the rhombohedral Zr$_{6}$InC(11$\bar{2}$0) surface in No. 148 (8.5 Å film) was studied in DFT-HSE06, where its theoretical band gap equals 0.0 eV.
Within HISS, the (110) surface of Sc4AuSe3 in P2/c (9.8 Å film) is found to have a theoretical band gap of 0.0 eV.
the tetragonal YScSi(001) surface in No. 139 (7.6 Å film) was studied in DFT-HSE06, where its theoretical band gap equals 0.0 eV.
the monoclinic FrCdI$_{3}$(110) surface in No. 12 (17.4 Å film) was studied in DFT-HSE06, where its theoretical band gap equals 3.9 eV.
monoclinic ZrTaO$_{4}$ in No. 14 was studied in r²SCAN-L, where its theoretical band gap equals 0.0 eV.
Within DFT-HSE06, the cubic Au$_{4}$Al(001) surface in No. 198 (6.9 Å film) is found to have a theoretical band gap of 0.0 eV. Measurements on bulk Au4Al (P213) find a band gap of 0 eV (a metal, no gap).
Within DFT-HSE06, monoclinic Ca$_{2}$Hf$_{3}$O$_{8}$ in No. 12 is found to have a theoretical band gap of 5.9 eV.
Within DFT-HSE06, cubic SiGeC$_{4}$N$_{8}$ in No. 215 is found to have a theoretical band gap of 5.6 eV.